First-principles data

O6Si2Sn (space group C2, monoclinic), +1.5% strain applied along the [100] axis | PET-MAD-S 1.6 (machine-learned potential) | lowest zone-center optical phonon frequency (negative if imaginary): 110.0 cm⁻¹